| compound | system | functional | remark | result |
|---|---|---|---|---|
| two-atom system of uncharged K and In in free space | lowest-energy state found, with respect to the isolated atoms | scalar-relativistic MP2 | not checked against measurements | interaction energy at a separation of 2.2 Å 2.310 eV; interaction energy at a separation of 2.4 Å 1.091 eV; interaction energy at a separation of 2.6 Å 0.449 eV; interaction energy at a separation of 2.8 Å -0.016 eV; interaction energy at a separation of 3 Å -0.288 eV |
| two-atom system of uncharged S and Ar in free space | lowest-energy state found, with respect to the isolated atoms | scalar-relativistic Hartree-Fock | not checked against measurements | interaction energy at a separation of 0.45 Å 945.1 eV; interaction energy at a separation of 0.5 Å 709.7 eV; interaction energy at a separation of 0.6 Å 433.0 eV; interaction energy at a separation of 0.7 Å 285.9 eV; interaction energy at a separation of 0.8 Å 195.5 eV; interaction energy at a separation of 0.9 Å 132.4 eV |
| an isolated pair of neutral Li and Na atoms | lowest electronic state found, relative to the separate atoms | scalar-relativistic MP2 | not checked against measurements | interaction energy at a separation of 1.2 Å 5.768 eV; interaction energy at a separation of 1.3 Å 4.235 eV; interaction energy at a separation of 1.4 Å 3.189 eV; interaction energy at a separation of 1.5 Å 2.427 eV; interaction energy at a separation of 1.6 Å 1.836 eV; interaction energy at a separation of 1.8 Å 0.950 eV |
| an isolated pair of neutral Sc and Re atoms | lowest electronic state found, relative to the separate atoms | scalar-relativistic LDA | not checked against measurements; lacks spin-orbit coupling, which matters here | interaction energy at a separation of 1.6 Å 0.479 eV; interaction energy at a separation of 1.8 Å -3.217 eV; interaction energy at a separation of 2 Å -4.506 eV |
| an isolated pair of neutral Kr and Xe atoms | lowest electronic state found, relative to the separate atoms | scalar-relativistic Hartree-Fock | the same calculation in r2SCAN missed its lab check on noble gases' repulsion below 80 eV | interaction energy at a separation of 0.7 Å 993.0 eV; interaction energy at a separation of 0.8 Å 609.9 eV; interaction energy at a separation of 0.9 Å 391.4 eV; interaction energy at a separation of 1 Å 263.8 eV; interaction energy at a separation of 1.1 Å 184.5 eV; interaction energy at a separation of 1.2 Å 131.6 eV |
| two-atom system of uncharged Ag and Pb in free space | lowest-energy state found, with respect to the isolated atoms | scalar-relativistic LDA | not checked against measurements | interaction energy at a separation of 0.9 Å 508.8 eV; interaction energy at a separation of 1 Å 323.0 eV; interaction energy at a separation of 1.1 Å 209.3 eV |
| two-atom system of uncharged Li and O in free space | lowest-energy state found, with respect to the isolated atoms | scalar-relativistic Hartree-Fock | not checked against measurements | interaction energy at a separation of 0.25 Å 399.0 eV; interaction energy at a separation of 0.3 Å 261.6 eV; interaction energy at a separation of 0.35 Å 177.5 eV; interaction energy at a separation of 0.4 Å 124.6 eV; interaction energy at a separation of 0.45 Å 90.35 eV; interaction energy at a separation of 0.5 Å 67.78 eV |
| two-atom system of uncharged Mn and Pt in free space | lowest-energy state found, with respect to the isolated atoms | scalar-relativistic Hartree-Fock | not checked against measurements; lacks spin-orbit coupling, which matters here | interaction energy at a separation of 1 Å 151.9 eV; interaction energy at a separation of 1.1 Å 95.55 eV; interaction energy at a separation of 1.2 Å 61.77 eV; interaction energy at a separation of 1.3 Å 41.41 eV; interaction energy at a separation of 1.4 Å 27.44 eV; interaction energy at a separation of 1.5 Å 18.16 eV |